Computed values

## HfZrO₄(010) surface [Pmmn, orthorhombic], 5.4-Å-thick slab
PBE results
theoretical band gap: 2.49 eV

## γ-LiAlO₂(001) surface, 7.8-Å-thick slab
HSE06@PBE results
theoretical band gap: 5.47 eV